Simulation summary

According to r2SCAN+rVV10, orthorhombic Sr2ScInSe5 (Cmc2_1) has an energy separation between the two highest valence bands of 0.00 eV. At the r2SCAN level, orthorhombic La3Fe2Si7 (Cmmm) shows a ρλ along the worst axis of 59.9 ×10⁻¹⁶ Ω m². At the r2SCAN level, trigonal K3AgZn2F9 (P-3m1) shows a main component V_zz of the EFG tensor at Ag of -0.46 ×10²¹ V/m², an Ag quadrupolar asymmetry parameter η_Q of 0.00, a main component V_zz of the EFG tensor at Zn of 0.06 ×10²¹ V/m², a Zn quadrupolar asymmetry parameter η_Q of 0.00, a Zn NQCC (absolute value) of 0.183 MHz and a highest ν_NQR(Zn) of 0.055 MHz. At the r2SCAN+U level, tetragonal CuMg6CoO8 (P4/mmm) shows a nearest-neighbour Mg–O distance of 2.08 Å, a nearest-neighbour Cu–O distance of 2.09 Å and a nearest-neighbour Co–O distance of 2.10 Å. At the r2SCAN level, SrCo3As2 (P-1) shows a mean Bader atomic volume of strontium of 18.7 Å^3, a mean Bader atomic volume of cobalt of 12.5 Å^3 and a mean Bader atomic volume of arsenic of 23.4 Å^3. According to r2SCAN+rVV10, monoclinic Na3Tl2InI6 (C2/m) has a cell volume per atom of 37.2 Å³ per atom. According to r2SCAN, Ba4SrAg2 (P21/m) has a main component V_zz of the EFG tensor at Sr of 2.42 ×10²¹ V/m², a Sr quadrupolar asymmetry parameter η_Q of 0.21, a Sr NQCC (absolute value) of 17.8 MHz and a highest ν_NQR(Sr) of 2.96 MHz. At the r2SCAN + spin-orbit coupling level, Cs2AuNbS4 (Fddd) shows a magnitude of the valence-band spin splitting of 0.00 meV, a valence-band spin-splitting constant of 0.00 eV Å, a spin-orbit-induced spin splitting in the conduction band of 0.00 meV and a spin-splitting strength α in the conduction band of 0.00 eV Å. According to r2SCAN, Sc3PdN (Cmcm) has a theoretical density of 5.09 g cm⁻³. According to r2SCAN, Sr2La6Cu3TiO16 (Cmmm) has an electron effective mass along a of 0.70 m_e. According to r2SCAN, tetragonal Zr2Ir9Zn (P4/mmm) has a 4d orbital population per Zr atom (occupied states) of 3.1, an occupied Zr 4d band center relative to the Fermi level of -3.28 eV, a 5d orbital population per Ir atom (occupied states) of 7.9, an occupied Ir 5d band center relative to the Fermi level of -3.07 eV, a 3d orbital population per Zn atom (occupied states) of 10 and an occupied Zn 3d band center relative to the Fermi level of -7.17 eV. At the r2SCAN+rVV10 level, CsRb3I4 (Pm-3m) shows a conduction-band effective mass of 0.35 m_e. According to r2SCAN, triclinic Pd4PtAg5 (P-1) has a DOS at E_F of 0.50 per eV per atom. At the r2SCAN level, CaLa3Rh2Si6 (P6/mmm) shows a ρλ along the worst axis of 33.3 ×10⁻¹⁶ Ω m². According to r2SCAN+rVV10, orthorhombic Li2AgCuBr4 (Pmn2_1) has a conduction-band effective mass of 0.33 m_e. According to r2SCAN, monoclinic Pb2Cu(BO3)2 (P2_1/c) has a rigidity modulus of 27.1 GPa, an elastic modulus of 70.6 GPa, a Poisson's ratio of 0.30, a theoretical density of 7.09 g cm⁻³, a bulk modulus B of 56.9 GPa and a universal elastic anisotropy index of 0.53. Experimentally, it has a density of 7.172 g/cm³ (X-ray density). At the r2SCAN level, monoclinic SrTiO3 (P2_1/m) shows a bulk modulus B of 77 GPa. When SrTiO3 (cubic, Pm-3m) is measured, the bulk modulus is 183 GPa (polycrystal, 293 K, isotropic average from single-crystal data). At the r2SCAN level, orthorhombic MnPtZn2 (Pmmn) shows a bulk modulus B of 140 GPa. At the r2SCAN level, monoclinic RbNaCeO3 (P2_1/m) shows a conduction-band effective mass of 45.00 m_e. According to r2SCAN, ZrTi2InC (P4/mmm) has a magnetisation μ_0M of 0.15 T and a Fermi-level spin polarization of -13 %. According to r2SCAN+rVV10 shifted to the HSE06 gap, monoclinic BaAgInTe3 (P2_1/m) has a refractive index in the long-wavelength limit of 2.83, an ε_∞ of 7.99, a 589 nm refractive index of 3.24, a birefringence in the long-wavelength limit of 0.060, a birefringence at a wavelength of 589 nm of 0.104 and a direct optical absorption onset E_onset at 1 μm⁻¹ of 1.27 eV. At the r2SCAN level, orthorhombic La2Au3Al (Pmm2) shows a real part of the dielectric constant at a wavelength of 633 nm of -6.6 and an imaginary part of the dielectric function at 633 nm of 12. At the r2SCAN+rVV10 level, tetragonal Fe2SeS (P4mm) shows a conduction-band effective mass of 1.90 m_e. At the r2SCAN level, Pt3In2Sn2 (C2/m) shows a Fermi-level DOS including spin-orbit effects of 0.35 per eV per atom.